r2SCAN predicts that Ge on Be's site in wurtzite BeO [P63mc] (charge +2) has a Ge displacement from the ideal lattice site of 0.03 Å.

r2SCAN predicts that Ge substituting for Al in alpha-alumina (charge state -3, Ge relaxed off-center) has a Ge displacement from the ideal lattice site of 0.70 Å.